1. RbAlP (space group C2/m): DFT (r2SCAN) shear elastic modulus 21 GPa, Young's modulus E 52 GPa
2. Ti3GeO8 (space group C222): r2SCANh mean atomic volume 11 Å³/atom
3. Sr2Sc2(B2O5)(BO3)2 (space group P-1, no. 2): hybrid DFT (HSE06) theoretical minimum vertical gap between the valence and conduction bands 6.50 eV
4. Ca3NbO6 (space group Cmc21, no. 36): DFT (r2SCAN) highest longitudinal piezoelectric charge constant 2.6 pC/N, piezoelectric coefficient e33 along the direction of its maximum 0.17 C/m2, maximum effective transverse piezoelectric coefficient e31,f 0.26 C/m2, hydrostatic piezoelectric coefficient dh 0.9 pC/N, minimum principal strain per unit electric field along the polar axis -0.8 pC/N, maximum shear-mode piezoelectric charge coefficient 6.1 pC/N
5. KC2O2N5 (space group P21/c, no. 14): DFT (r2SCAN) shear elastic modulus 7 GPa, Young's modulus E 19 GPa
6. K3LiIrO4(010) surface (space group C2/c, no. 15): DFT (r2SCAN) surface formation energy 0.3 J/m2
7. Bi4O4Se3 (space group Amm2, no. 38): an optimally tuned hybrid (PBE-based) optimally tuned αSR 20.7 %, spatial spread of the Wannier orbital on which the hybrid functional is tuned 3.73 Å²
8. Cu2NiO2 (space group C2/c, no. 15): r2SCAN+DMFT at 600 K with no U on the anions photon energy at which an insulator's DMFT absorption coefficient reaches 5 μm⁻¹ 2.1 eV, α_sol (200 nm insulator film, DMFT) 38 %, optical absorption coefficient α at λ = 633 nm (DMFT) 2.9 per μm, reflectance at a wavelength of 633 nm from dynamical mean-field theory 24 %, energy gap of the paramagnetic phase in the DMFT optical-response calculation 1.2 eV
9. Ge3AsP2 (space group C2/m): AMSET without the carriers' screening of phonons (r2SCAN's bands fitted to HSE06's, with spin-orbit coupling) AMSET-predicted Seebeck coefficient α at 600 K for 10¹⁹ cm⁻³ electron doping -403 uV/K, 1/τ_POP (electrons, pure crystal, 600 K) 19.5 per ps, POP share of the total electron scattering rate at 600 K (pure crystal) 64 %, electrical conductivity at an electron concentration of 10¹⁹ cm⁻³ and 600 K (AMSET) 118 S/cm
10. Pr2Pt4Al3 (space group Cmce, no. 64): DFT (r2SCAN) shear elastic modulus 44 GPa, Young's modulus E 120 GPa
11. Ag2In2SeS3 (space group C2, no. 5): hybrid DFT (HSE06) theoretical bandgap energy 1.3 eV
12. Cd4BeIn2Te8 (space group I-4m2, no. 119), temperature: 300, bands: hse06, carriers: electrons, doping: 19: AMSET without the carriers' screening of phonons (r2SCAN's bands fitted to HSE06's, with spin-orbit coupling) AMSET-predicted Seebeck coefficient α at 300 K for 10¹⁹ cm⁻³ electron doping -163 uV/K, AMSET-calculated power factor (PF) at 300 K, maximised over electron concentration 6.2 μW/(cm K²), n-type PF_max at 300 K (AMSET, best axis) 6.8 μW/(cm K²), thermoelectric power factor (PF) anisotropy ratio, best/worst axis, with electron doping optimised for the best axis (AMSET, T = 300 K) 1.4, peak dimensionless figure of merit for electron carriers at 300 K with an assumed phonon thermal conductivity κph 0.16